Computed values

Q: What does LAK give for ScInGaAlS₆ [R3, no. 146] (remark: doubtful: it includes the strain energy of another functional's geometry)?
A: The In₂GaAlS₆–Sc₂GaAlS₆ mixing energy (R3 endmembers as reference) is -1.785 meV per atom.